DFT results

Within DFT (PBEsol), Cu2Au3Ba (P6/mmm) (using the BaPt3Cu2 cell parameters) is found to have an average DOS within approximately ±0.2 eV of the Fermi level of 0.373 states/eV per atom, a Voigt–Reuss–Hill shear modulus of 53.25 GPa, an E_Hill of 143.7 GPa, a C11 of 230.2 GPa, a C12 of 121.2 GPa and a C13 of 120.8 GPa.
InAlS3 (Pm-3m) was studied in MS-PBEl, where its V/N equals 20.4 Å³ per atom.
L12 Co3Pt (biaxially strained by -0.8% in the (110) plane) was studied in MEAM (force field), where its total energy per atom referenced to zero strain equals 1.937 meV atom⁻¹ and its ⟨σ_∥⟩ (tension positive) equals -3.108 GPa.
Within MACE-MPA-0 (machine-learned potential), Ge7S2Se2Te3 (R-3m) (remark: without LO-TO splitting) is found to have a highest Γ-point phonon frequency of 216 1/cm.
hcp magnesium metal (biaxially strained by +3% in the (0001) plane) was studied in DFT (PBEsol) (remark: doubtful: the k-mesh, or the interpolation on it, may be too coarse; without LO-TO splitting), where its highest Γ-point phonon frequency equals 252 1/cm. Experiment gives unstrained Mg (hcp, P63/mmc) a highest zone-centre phonon of 241 cm⁻¹ (290 K, Γ3+ mode, from force-constant fit to measured phonon data).
NiCd3 (Pm-3m) was studied in DFT-LDA, where its C44 equals 50.90 GPa, its VRH Poisson's ratio equals 0.364, its polycrystalline longitudinal sound velocity equals 4.004 km/s, its transverse wave speed c_T in a polycrystalline solid equals 1.851 km/s and its Θ_D (elastic) equals 244.9 K.
Within PET-OMAD-S+D3(BJ) (machine-learned potential), C2H6Cd (P21/c) (remark: without LO-TO splitting) is found to have a highest Γ-point phonon frequency of 3059 1/cm.
NbBaSb2O8 (P-3m1) was studied in MACE-MPA-0 (machine-learned potential), where its V/N equals 18.4 Å³ per atom.
Ta4Zr3C7 (R3m) (biaxially strained by -4.5% in the (0001) plane) was studied in DFT (PBEsol), where its V/N equals 11.0 Å³ per atom.
A two-dimensional structure of arsenic(III) selenide (ε_biax = -1.2% in plane) was studied in r2SCAN meta-GGA, where its theoretical energy gap equals 0.84 eV.
AlNi5Co (I4mm) was studied in DFT-LDA, where its magnetic moment equals 0.52 μB per atom.
Ti2Au2AlGa (P-4m2) was studied in PET-OMat-S (machine-learned potential), where its Voigt–Reuss–Hill shear modulus equals 53.38 GPa, its E_Hill equals 138.6 GPa, its C11 equals 193.7 GPa, its C12 equals 60.07 GPa, its C13 equals 88.93 GPa and its C33 equals 164.7 GPa.
ReRb2CsO4 (P-421m) was studied in B1WC (remark: doubtful: it includes the strain energy of another functional's geometry), where its energy relative to the ordered I-4 structure equals -2.254 meV atom⁻¹.
Within MS-PBEl, Ag5Ti2 (R-3m) is found to have an average DOS within approximately ±0.2 eV of the Fermi level of 0.554 states/eV per atom.
Within TPSS, elemental silicon (C2/m) is found to have a theoretical direct gap E_g,dir of 0.749 eV. When Si (Fd-3m) is measured, the smallest direct gap is 3.4 eV (298 K, at Γ).
InGa3N3Sb (Cm) (on the lattice of InAl3N3Sb) was studied in OFR2, where its average DOS within approximately ±0.2 eV of the Fermi level equals 0.388 states/eV per atom.